r2SCAN meta-GGA gives the (101) surface of scheelite-type ScVO4 (I41/a) (4.4 Å film) an E<sub>surf</sub> of 0.59 J/m2.